At the LAK on r2SCAN geometries level, a Ga atom (bonded to 4 O; 3.91 Å from the defect) (the lower in coupling of 2 such) at an O vacancy (charge +2; the missing O was bonded to 3 Ga; nearest metals Ga at 1.9 Å, Ga at 1.9 Å, Ga at 2.0 Å, Ga at 3.5 Å and Ga at 3.6 Å) in amorphous indium-gallium oxide (1:5 In:Ga) (remark: such values missed their lab check; a learned potential made the glass) shows a nuclear quadrupole coupling constant C_Q of ⁷¹Ga of -15.8 MHz.
At the DFT-r2SCAN level, a Ga atom (bonded to 4 O; 3.84 Å from the defect) at an O vacancy (charge +2; the missing O was bonded to 1 In and 2 Ga; nearest metals Ga at 1.7 Å, Ga at 2.0 Å, In at 2.5 Å, Ga at 3.0 Å and Ga at 3.0 Å) in amorphous indium-gallium oxide (1:2 In:Ga) (remark: such values missed their lab check; a learned potential made the glass; the sign means little, as η is near 1) shows a nuclear quadrupole coupling constant C_Q of ⁷¹Ga of 17.5 MHz and an asymmetry η_Q of the quadrupole coupling tensor of 0.99.
At the r2SCAN with semicore states level, a Ga atom (bonded to 4 O at 1.81 to 1.87 Å) (the highest in coupling of 3 such) in amorphous gallium-zinc oxide (2:1 Ga:Zn) (defect-free, quenched sample 3) (remark: such values missed their lab check; a learned potential made the glass) shows a nuclear quadrupole coupling constant C_Q of ⁷¹Ga of 22.8 MHz.
According to LAK on r2SCAN geometries, a Ga atom (bonded to 5 O; to 6 O without the defect; 3.85 Å from the defect) at interstitial H (charge -1; as a hydroxyl; nearest metals Zn at 2.2 Å, Ga at 2.6 Å, Ga at 2.7 Å, Ga at 2.8 Å and Ga at 2.9 Å) in amorphous gallium-zinc oxide (5:1 Ga:Zn) (remark: such values missed their lab check; a learned potential made the glass; metals trap two of the electrons; includes a lasting rearrangement of the glass) has a nuclear quadrupole coupling constant C_Q of ⁷¹Ga of 24.3 MHz.
According to LAK on r2SCAN geometries, a Ga atom (bonded to 5 O; 3.31 Å from the defect) at an O vacancy holding one H (charge +1; as H on metal; the missing O was bonded to 3 Ga; nearest metals Ga at 1.9 Å, Ga at 2.2 Å, Ga at 2.6 Å, Ga at 2.7 Å and Ga at 2.9 Å) in Ga2O3 (amorphous) (remark: such values missed their lab check; a learned potential made the glass) has a nuclear quadrupole coupling constant C_Q of ⁷¹Ga of 10.4 MHz.
At the r2SCAN with semicore states level, a Ga atom (bonded to 4 O at 1.81 to 1.89 Å) in amorphous gallium-zinc oxide (1:1 Ga:Zn) (defect-free, quenched sample 4) (remark: such values missed their lab check; a learned potential made the glass) shows a nuclear quadrupole coupling constant C_Q of ⁷¹Ga of 18.1 MHz.
At the DFT-r2SCAN level, a Ga atom (bonded to 4 O; to 5 O without the defect; 3.16 Å from the defect) at an O vacancy with one H 2.9 Å away (charge -1; as H on metal; the missing O was bonded to 2 In and 2 Ga; the metals nearest to the vacant site are Zn at 0.9 Å, In at 2.2 Å, In at 2.4 Å, Ga at 2.6 Å and Zn at 3.4 Å) in amorphous phase of In-Ga-Zn-O with 2:3:1 cation stoichiometry (remark: such values missed their lab check; a learned potential made the glass; metals trap two of the electrons, and in HSE06 such forms are almost never as stable as charge +1; the sign means little, as η is near 1) shows a nuclear quadrupole coupling constant C_Q of ⁷¹Ga of -10.6 MHz and an asymmetry η_Q of the quadrupole coupling tensor of 0.98.